Within PBEsol, Lu2Pt2O7 (lutetium platinum oxide) (Fd-3m) is found to have an optical absorption threshold at 10 per micron of 2.881 eV, a reflectivity at 589 nm of 26.67 %, a n(589 nm) of 3.135, an optical constant k at λ = 589 nm of 0.059, a n(193 nm) of 1.887 and an optical constant k at λ = 193 nm of 1.220.
Within HLE16, Kr (krypton) (Fm-3m) is found to have an optical absorption threshold at 10 per micron of 10.34 eV, a reflectivity at 589 nm of 1.721 %, a n(589 nm) of 1.302, an optical constant k at λ = 589 nm of 0.000, a n(193 nm) of 1.357 and an optical constant k at λ = 193 nm of 0.000. Experimentally, Kr (solid, Fm-3m) has a refractive index of 1.367 (at 589 nm, 67 K).
Within r2SCAN+D3(BJ), BPH5Br (Cmc21) is found to have an optical absorption threshold at 10 per micron of 5.622 eV, a reflectivity at 589 nm of 8.000 %, a n(589 nm) of 1.789, an optical constant k at λ = 589 nm of 0.000, a n(193 nm) of 2.328 and an optical constant k at λ = 193 nm of 0.532.
Within B3LYP, POCl3 (Pmn21) (pressure: 3 GPa) is found to have an optical absorption threshold at 10 per micron of 7.074 eV, a reflectivity at 589 nm of 6.834 %, a n(589 nm) of 1.708, an optical constant k at λ = 589 nm of 0.000, a n(193 nm) of 1.979 and an optical constant k at λ = 193 nm of 0.000.